DFT results

Task: estimate the HSE06 + spin-orbit coupling result for hole carriers in AuYBa2O6 (space group #225).
Answer: Seebeck coefficient at 900 K and a carrier concentration of 1e+18 cm⁻³ 872 μV/K, Seebeck coefficient at 900 K and a carrier concentration of 1e+19 cm⁻³ 674 μV/K, Seebeck coefficient at 900 K and a carrier concentration of 1e+20 cm⁻³ 476 μV/K and Seebeck coefficient at 900 K and a carrier concentration of 1e+21 cm⁻³ 280 μV/K

Task: estimate the r2SCAN + spin-orbit coupling result for RuFeBaP2 (space group #119).
Answer: magnetocrystalline anisotropy constant 0.13 MJ/m³ and magneto-crystalline anisotropy energy E_MCA 0.079 meV per magnetic atom